DFT results

HISS predicts that a (100)-oriented surface of La₃Bi₇ (space group Cmmm) (9.7 Å film) has a work function Φ of 4.16 eV.
r²SCAN gives a (110)-oriented surface of Ru₂RhPt (space group P4mm) (7.6 Å film) a work function Φ of 5.13 eV.
r²SCAN predicts that a (001)-oriented surface of NbV₂Ga₂ (space group C2/m) (4.8 Å film) has a work function Φ of 3.24 eV.
r2SCAN-L predicts that the (001) surface of Hf2Co3Si4 (space group P21/c) (9.6 Å film) has a work function Φ of 4.45 eV.
AM05 gives the (10-10) surface of SrCaGe (space group P-62m) (13.9 Å film) a work function Φ of 0.93 eV.
DFT-LDA gives a sheet of TaPtS₂Se₂ (space group Cm) (2 layers) (remark: doubtful) a work function Φ of 5.01 eV.
HSE gives a (001) film of Ag₂Cu₃Al (about 13 Å thick (on the ordered crystal's own axes), with Ni for the outermost Ag) a work function Φ of 4.51 eV.
r2SCAN+D3(BJ)-ATM predicts that a (110)-oriented surface of Mg₂RhAu (space group P4/mmm) (9.1 Å film) has a work function Φ of 4.35 eV.
r2SCAN+rVV10 predicts that a (100)-oriented surface of MnPd₁₀ (space group C2/m) (13.4 Å film) has a work function Φ of 4.84 eV.
SG4 gives the (10-11) surface of AlB2-type YB2 (space group P6/mmm) (11.4 Å film) a work function Φ of 3.08 eV.
r2SCAN+SOC gives a (100)-oriented surface of CaPdBi (space group Pnma) (14.8 Å film) a work function Φ of 3.90 eV.
rMS-RPBEl gives a (112̄0)-oriented surface of VGaO₂ (space group R3̄m) (8.3 Å film) a work function Φ of 3.65 eV.
vdW-DF3-opt1 predicts that a (100)-oriented surface of ordered Hf₀.₅Zr₀.₅NbSi (space group I4mm) (3.8 Å film) has a work function Φ of 4.01 eV.
r²SCAN predicts that the (100) surface of YNi4Sb2 (space group P42/mnm) (11.1 Å film) has a work function Φ of 4.06 eV.
HSE predicts that a (001)-oriented surface of Pt₂Ni (space group I4/mmm) (16.5 Å film) (remark: doubtful) has a work function Φ of 5.64 eV.
HSE gives a (112̄0)-oriented surface of Sc₂N (space group P6₃mc) (8.0 Å film) a work function Φ of 3.12 eV.